Computed values

Compound	Space group	System	Functional	Density of states within about 0.4 eV of the Fermi level [states/eV per atom]
Sn4S6SeTe	P3m1, trigonal	substitutional tantalum impurity at the tin site (Ta_Sn) (site 4 of 4), substitution level 1/16	OFR2	0.180
face-centered cubic Pt	-	substitutional bismuth (Bi_Pt), substitution level 1/27	DFT (PBEsol)	1.372